Within r²SCAN-D4//PBE0-D3(BJ), the gas-phase reaction Cu(hfac)(C2H4) → Cu(hfac) + C2H4 (hfac: hexafluoroacetylacetonato) (remark: this method missed its lab check) is found to have a bond dissociation enthalpy at 298 K of 201.2 kJ/mol. Within ωB97M-V//PBE0-D3(BJ), the gas-phase reaction CF3I → CF3 + I is found to have a bond dissociation enthalpy at 298 K of 218.0 kJ/mol, a Gibbs free energy change of the reaction at 298 K and 1 bar of 177 kJ/mol, a Gibbs free energy change of the reaction at 500 K and 1 bar of 149 kJ/mol and a Gibbs free energy change of the reaction at 700 K and 1 bar of 122 kJ/mol. the gas-phase reaction Al(nBu)Cl2 → AlCl2 + nBu was studied in PBE0-D3(BJ) (remark: not checked against measurements), where its bond dissociation enthalpy at 298 K equals 323.0 kJ/mol and its reaction entropy at 298 K and 1 bar equals 195 J/(mol K). Within CCSD(T)//PBE0-D3(BJ), the gas-phase reaction SeMe2 → SeMe + Me is found to have a bond dissociation enthalpy at 298 K of 259.5 kJ/mol. Within r²SCAN-D4//PBE0-D3(BJ), the gas-phase reaction SnMe3(hfac) → SnMe3 + hfac (hfac: hexafluoroacetylacetonato) (remark: not checked against measurements) is found to have a bond dissociation enthalpy at 298 K of 344.3 kJ/mol. Within ωB97M-V//PBE0-D3(BJ), the gas-phase reaction GeMe(NMe2)3 → Ge(NMe2)3 + Me is found to have a bond dissociation enthalpy at 298 K of 321.5 kJ/mol, a Gibbs free energy change of the reaction at 298 K and 1 bar of 273 kJ/mol, a Gibbs free energy change of the reaction at 500 K and 1 bar of 239 kJ/mol and a Gibbs free energy change of the reaction at 700 K and 1 bar of 206 kJ/mol. the gas-phase reaction SnF2Cl2 → SnF2Cl + Cl was studied in CCSD(T)//PBE0-D3(BJ), where its bond dissociation enthalpy at 298 K equals 349.6 kJ/mol. the gas-phase reaction SiH3(dmp) → SiH3 + dmp (dmp: 3-dimethylaminopropyl) was studied in PBE0-D3(BJ) (remark: not checked against measurements), where its bond dissociation enthalpy at 298 K equals 347.8 kJ/mol and its reaction entropy at 298 K and 1 bar equals 192 J/(mol K). the gas-phase reaction AlMe2(nBu) → AlMe2 + nBu was studied in CCSD(T)//PBE0-D3(BJ) (remark: not checked against measurements), where its bond dissociation enthalpy at 298 K equals 329.3 kJ/mol. the gas-phase reaction Al(iPr)Cl2 → AlCl2 + iPr was studied in CCSD(T)//PBE0-D3(BJ) (remark: not checked against measurements), where its bond dissociation enthalpy at 298 K equals 309.0 kJ/mol. Within PBE0-D3(BJ), the gas-phase reaction InMe2(OSiH3) → InMe2 + OSiH3 (remark: not checked against measurements) is found to have a bond dissociation enthalpy at 298 K of 400.1 kJ/mol and a reaction entropy at 298 K and 1 bar of 155 J/(mol K). Within ωB97M-V//PBE0-D3(BJ), the gas-phase reaction MoCl5(PH3) → MoCl5 + PH3 (remark: this method missed its lab check) is found to have a bond dissociation enthalpy at 298 K of 59.6 kJ/mol, a Gibbs free energy change of the reaction at 298 K and 1 bar of 21 kJ/mol, a Gibbs free energy change of the reaction at 500 K and 1 bar of -7 kJ/mol and a Gibbs free energy change of the reaction at 700 K and 1 bar of -34 kJ/mol. Within r²SCAN-D4//PBE0-D3(BJ), the gas-phase reaction SiCl3(OMe) → SiCl3 + OMe (remark: not checked against measurements) is found to have a bond dissociation enthalpy at 298 K of 451.6 kJ/mol. the gas-phase reaction Sc(nacnac)3 → Sc(nacnac)2 + nacnac (nacnac: N,N'-dimethyl-2,4-pentanediiminato) was studied in PBE0-D3(BJ) (remark: not checked against measurements; the functionals disagree widely), where its bond dissociation enthalpy at 298 K equals 382.3 kJ/mol and its reaction entropy at 298 K and 1 bar equals 247 J/(mol K). Within ωB97M-V//PBE0-D3(BJ), the gas-phase reaction SnF4(OMe2) → SnF4 + Me2O (remark: not checked against measurements) is found to have a bond dissociation enthalpy at 298 K of 88.1 kJ/mol, a Gibbs free energy change of the reaction at 298 K and 1 bar of 44 kJ/mol, a Gibbs free energy change of the reaction at 500 K and 1 bar of 13 kJ/mol and a Gibbs free energy change of the reaction at 700 K and 1 bar of -18 kJ/mol. Within PBE0-D3(BJ), the gas-phase reaction ZnH(NH2) → Zn(NH2) + H is found to have a bond dissociation enthalpy at 298 K of 326.6 kJ/mol and a reaction entropy at 298 K and 1 bar of 113 J/(mol K).